Within r2SCAN meta-GGA, the (021) facet of Zr$_{3}$As [#63] is found to have a surface energy of 1.8 J/m².

The (310) facet of Ag$_{2}$Te$_{2}$S [#12] was studied in r2SCAN+rVV10, where its surface energy equals 0.3 J/m².